Compound, Space group, Case, Theory, Density of states within about 0.4 eV of the Fermi level [states/eV per atom], Energy relative to the unstrained cell [meV/atom], "Uniaxial stress, positive in tension [GPa]"
TaNb₄CrN₆, "P3m1, trigonal", uniaxial [112̄0] strain of +1.6%, GGA-PBEsol, 0.307, 4.128, 8.304